Q: What does GGA-PBE give for the (010) facet of ordered Sc0.75In0.25N (space group P21/m) (4.9 Å thick film)?
A: The mean nearest-neighbour distance is 2.104 Å, the vertical distance between the film's topmost and bottommost nuclei is 3.334 Å and the minimum nearest-neighbour distance is 1.989 Å.

Q: What does HSE06@PBE give for the (11-20) surface of GaAlN2 (space group P3m1) (9.4 Å film)?
A: The ionization potential is 6.7 eV.

Q: What does PET-OMAD-S (machine-learned potential) give for the (101) facet of t-hafnium oxide (11.7 Å thick film)?
A: The surface energy per unit area is 1.2 J/m^2.

When TiN (Fm-3m) is measured, the work function is 3.74 eV.
Task: estimate the revPBE result for the (110) facet of rock-salt titanium nitride (space group Fm-3m) (10.4 Å thick film).
Answer: work function φ 2.6 eV